Computed values

Calculations on NaCu3SSe [P3m1] with PET-OMAD-S (machine-learned potential) yield a formation energy per atom of -0.32 eV per atom.
Calculations on Cr3Si-type Ti₃Hg with r2SCAN yield a formation energy per atom of -0.14 eV per atom.
Calculations on Ca₃Fe₂PbO₉ [#164] with r2SCAN yield a formation energy per atom of -2.01 eV per atom.
Calculations on BaIn2S2Se2 [Cccm] with LDA (remark: doubtful: it includes the strain energy of another functional's geometry) yield a formation energy per atom of -1.08 eV per atom.
Calculations on GaAl₂BAs₄ [#156] with optB88-vdW yield a formation energy per atom of -0.24 eV per atom.
With HSE06, we obtain for GaAl₂BN₄ [#160] (remark: doubtful: it includes the strain energy of another functional's geometry) a formation energy per atom of -0.98 eV per atom.
With HSE06, we obtain for Pt5GaP [P4/mmm] a formation energy per atom of -0.65 eV per atom.
Calculations on Ti₆Al₂N [#225] with MACE-MPA-0 (machine-learned potential) yield a formation energy per atom of -0.67 eV per atom.
Calculations on YLi₅F₈ [#119] with SevenNet-l3i5 (machine-learned potential) yield a formation energy per atom of -3.27 eV per atom.
Calculations on Cu4TiSe4 [I-42m] with SCAN (remark: doubtful: it includes the strain energy of another functional's geometry) yield a formation energy per atom of -0.54 eV per atom.
Calculations on WMo₂S₅Se [#156] with RPA@r²SCAN yield a formation energy per atom of -0.96 eV per atom.
Calculations on Hf₃TaC₄ [#47] with r2SCAN yield a formation energy per atom of -1.10 eV per atom.